{"formula": "a-Al₂O₃ slab with 7.2 surface OH per nm²", "case": "MoO2Cl2 adsorbed on a full inhibitor layer of (diethylamino)trimethylsilane (bound by SiMe3(NEt2) + H* → SiC3H9* + C4H11N; 2.7 per nm²), A = 1.11 nm² per cell", "xc": "r2SCAN+rVV10", "remark": "one patch of a glass that a learned potential made; the slab has a lower form", "d_min(O_molecule–Al_surface) [Å]": 2.06, "precursor Mo height above the top non-hydrogen atom of the undisturbed layer [Å]": -0.9, "Bader charge of the adsorbate [e]": -0.05}